According to HSE06 on r2SCAN geometries, the F-43m BAs host with selenium incorporated at 1.56% of the arsenic lattice positions (5.7×10²⁰ cm⁻³) (without spin-orbit coupling, periodic arrangement of neutral dopant atoms, undoped bulk r2SCAN cell dimensions) (remark: this method missed its lab check) has a calculated change in the band gap (undoped host with as many electrons in jellium) of -0.019 eV, an optical effective mass (undoped host with as many electrons in jellium) of 0.323 m_e and a unscreened plasma energy (undoped host with as many electrons in jellium) of 1.56 eV.
According to LAK on r2SCAN geometries, Zn2SnO4 (P4122) with H on 1.56% of the O sites (7.7×10²⁰ cm⁻³) (periodic array of neutral dopants, site beside 3 Zn and 1 Sn, at the undoped r2SCAN lattice, site symmetry 1, no spin-orbit coupling) (remark: the same calculation in HSE06 missed its lab check) has a calculated change in the band gap (undoped host with as many electrons in jellium) of -0.004 eV, a rise of the absorption edge (undoped host with as many electrons in jellium) of 0.940 eV, an optical effective mass (undoped host with as many electrons in jellium) of 0.399 m_e and a unscreened plasma energy (undoped host with as many electrons in jellium) of 1.63 eV.
At the HSE06 on r2SCAN geometries level, substitutional Si_(1−x)Be_x (Fd-3m, x = 3.12%, [Be] = 1.5×10²¹ cm⁻³) (without spin-orbit coupling, periodic arrangement of neutral dopant atoms, undoped bulk r2SCAN cell dimensions) (remark: this method missed its lab check) shows a calculated change in the band gap (undoped host with as many holes in jellium) of 0.006 eV, an optical effective mass (undoped host with as many holes in jellium) of 0.429 m_e and a unscreened plasma energy (undoped host with as many holes in jellium) of 3.16 eV.
According to LAK on r2SCAN geometries, GaP (F-43m) with Sn on 6.25% of the Ga sites (1.5×10²¹ cm⁻³) (periodic array of neutral dopants, at the undoped r2SCAN lattice, no spin-orbit coupling) (remark: the same calculation in HSE06 missed its lab check) has a calculated change in the band gap (undoped host with as many electrons in jellium) of -0.001 eV.
According to r²SCAN, β-Ga2O3 (C2/m) with I on 5.56% of the O sites (3.2×10²¹ cm⁻³) (periodic array of neutral dopants, site beside 3 Ga (1 of them tetrahedral), at the undoped r2SCAN lattice, no spin-orbit coupling) (remark: the same calculation in HSE06 missed its lab check) has a calculated change in the band gap (undoped host with as many electrons in jellium) of -0.043 eV, a rise of the absorption edge (undoped host with as many electrons in jellium) of 1.880 eV, an optical effective mass (undoped host with as many electrons in jellium) of 0.591 m_e and a unscreened plasma energy (undoped host with as many electrons in jellium) of 2.72 eV.
At the LAK on r2SCAN+rVV10 geometries level, γ-InSe (R3m) with 2 at.% of the In sublattice occupied by Si (3.4×10^20 cm^-3) (bulk layered material, dopants in the neutral charge state, periodically repeated, on the site beside 3 Se and 1 In below the midplane of its layer (along z), pristine-host r2SCAN+rVV10 cell, 3m point symmetry, without SOC) (remark: the same calculation in HSE06 missed its lab check; another form is close in energy, and other methods may prefer it) shows a calculated change in the band gap (undoped host with as many electrons in jellium) of 0.000 eV.
According to TASK on r2SCAN geometries, wz-CdSe (P6_3mc) with Al substituting on 6.25% of the Cd sites, 1.1×10²¹ cm⁻³ (periodic doping, neutral charge state, lattice vectors held at pristine r2SCAN+rVV10 values, SOC off) (remark: the same calculation in HSE06 missed its lab check) has a calculated change in the band gap (undoped host with as many electrons in jellium) of -0.087 eV, a rise of the absorption edge (undoped host with as many electrons in jellium) of 1.340 eV, an optical effective mass (undoped host with as many electrons in jellium) of 0.468 m_e and a unscreened plasma energy (undoped host with as many electrons in jellium) of 1.80 eV.
At the r²SCAN level, heavily beryllium-doped GaP (F-43m, 1.5×10²¹ dopant atoms/cm³ on 6.25% of the gallium sites) (without spin-orbit coupling, periodic arrangement of neutral dopant atoms, undoped bulk r2SCAN cell dimensions) (remark: the same calculation in HSE06 missed its lab check) shows a calculated change in the band gap (undoped host with as many holes in jellium) of 0.047 eV, an optical effective mass (undoped host with as many holes in jellium) of 0.488 m_e and a unscreened plasma energy (undoped host with as many holes in jellium) of 2.09 eV.
According to r²SCAN, the F-43m CdTe host with bromine incorporated at 1.56% of the tellurium lattice positions (2.3×10²⁰ cm⁻³) (periodic doping, neutral charge state, lattice vectors held at pristine r2SCAN+rVV10 values, SOC off) (remark: the same calculation in HSE06 missed its lab check) has a calculated change in the band gap (undoped host with as many electrons in jellium) of -0.005 eV, a rise of the absorption edge (undoped host with as many electrons in jellium) of 0.846 eV, an optical effective mass (undoped host with as many electrons in jellium) of 0.275 m_e and a unscreened plasma energy (undoped host with as many electrons in jellium) of 1.06 eV.
At the r2SCAN on r2SCAN+rVV10 geometries level, 2H-MoTe2 (P63/mmc) with Ta on 4.17% of the Mo sites (5.4×10²⁰ cm⁻³) (bulk layered crystal, periodic array of neutral dopants, at the undoped r2SCAN+rVV10 lattice, no spin-orbit coupling) (remark: the same calculation in HSE06 missed its lab check) shows a calculated change in the band gap (undoped host with as many holes in jellium) of 0.005 eV.
At the TASK on r2SCAN geometries level, heavily mercury-doped GaAs (F-43m, 1.4×10²¹ dopant atoms/cm³ on 6.25% of the gallium sites) (without spin-orbit coupling, periodic arrangement of neutral dopant atoms, undoped bulk r2SCAN cell dimensions) (remark: the same calculation in HSE06 missed its lab check) shows a calculated change in the band gap (undoped host with as many holes in jellium) of 0.013 eV, a rise of the absorption edge (undoped host with as many holes in jellium) of 0.648 eV, an optical effective mass (undoped host with as many holes in jellium) of 0.429 m_e and a unscreened plasma energy (undoped host with as many holes in jellium) of 2.10 eV.
According to r²SCAN, In2O3 (Ia-3) with Re on 3.12% of the In sites (9.5×10²⁰ cm⁻³) (periodic array of neutral dopants, site beside 6 O, at the undoped r2SCAN lattice, site symmetry -3, no spin-orbit coupling) (remark: the same calculation in HSE06 missed its lab check) has a calculated change in the band gap (undoped host with as many electrons in jellium) of -0.020 eV, a rise of the absorption edge (undoped host with as many electrons in jellium) of 1.206 eV, an optical effective mass (undoped host with as many electrons in jellium) of 0.388 m_e and a unscreened plasma energy (undoped host with as many electrons in jellium) of 1.84 eV.
At the r²SCAN level, Ce-substituted InGaZnO$_4$ (R3m, 11.1% of the Zn sublattice, 1.4×10²¹ cm⁻³) (host crystal with unmixed Ga and Zn layers at its undoped r2SCAN lattice constants, regularly spaced neutral dopants, without spin-orbit effects) (remark: the same calculation in HSE06 missed its lab check) shows a calculated change in the band gap (undoped host with as many electrons in jellium) of -0.002 eV, a rise of the absorption edge (undoped host with as many electrons in jellium) of 1.354 eV, an optical effective mass (undoped host with as many electrons in jellium) of 0.465 m_e and a unscreened plasma energy (undoped host with as many electrons in jellium) of 2.01 eV.